Computed values

## Cs2Cu3SnF12 in R-3m, neutral Cu vacancy, 36-atom cell
rMS-RPBEl results
remark: not the ground state; doubtful: the moment doesn't fit the electron count, so bands are partly filled on this k-mesh
net spin magnetisation per cell: 4.248 μ_B
largest on-site spin moment: 0.929 μ_B

## cupric molybdate-III, (001)-oriented surface, 5.8 Å thick film
r²SCAN results
remark: not the ground state
theoretical band-gap energy: 0.49 eV

## TiRh3In2 in Cmmm
TM results
remark: doubtful: it includes the strain energy of another functional's geometry
ΔHf: -0.65 eV atom⁻¹

## Nb4Cu3 in Cmmm
vdW-DF3-opt2 results
average DOS within approximately ±0.4 eV of the Fermi level: 0.909 states/eV per atom

## Ti3TaAl4 in C2/m, neutral titanium-on-aluminum antisite (site 2 of 2), pure-element reservoirs, 32-atom supercell
r²SCAN results
defect formation enthalpy ΔHf: 0.91 eV

## TiNiAs in Pnma, (100) surface, 12.3 Å film
r²SCAN results
surface energy γ: 1.89 J/m^2

## Ba2PN3 in P-1
MACE-MPA-0+D3(BJ) (machine-learned potential) results
ΔHf: -1.05 eV atom⁻¹

## AsPSe3 in C2/m
HSE06+D3 results
mean bond length at the P site for 3-fold coordination: 2.419 Å
mean bond length at the As site for 3-fold coordination: 2.443 Å